Calculated properties

[the study of doping limits (r2SCAN+rVV10, against HSE06's band edges)] Ag2BeSnS4 (I-4): p-type dopability limit above the valence band edge = 0.21 eV, n-type doping limit below the CBM = 0.439 eV